DFT results

We ran DFT-r2SCAN on V3SiS6 (P63/mcm) and found that its volume is 16.4 Å3/atom.
When Cu4Zn3Ga2 (R-3m) is calculated with DFT-r2SCAN, the volume is 13.6 Å3/atom.
When La4Sb3N2 (C2/m) is calculated with r²SCAN+rVV10, the volume is 29.4 Å3/atom.
We ran DFT-r2SCAN on Hf2TiNiIr2Al3 (Amm2) and found that its volume is 15.9 Å3/atom.